DFT results

Ru₃WAl₂Ti₂ [P4mm] by HSE06 => compression modulus 224 GPa